Computed values

At the r2SCAN ΔSCF on r2SCAN+rVV10 geometries level, a surface Ru atom (bonded to H, 6 Al and 4 Ru; level with the adsorbate-free surface's top heavy atom; one of 2 alike) beside intact adsorbed Al(NMe2)3 on bare RuAl(110) (coverage 1.00 per nm²) (remark: its lab check passed, but had no case like this) shows a Ru 3d5/2 core-level shift with respect to the substrate line of -0.07 eV, an initial-state part of BE(Ru 3d5/2) − BE(substrate Ru 3d5/2) of 0.03 eV and a relaxation contribution to the Ru 3d5/2 chemical shift with respect to the substrate peak of -0.10 eV.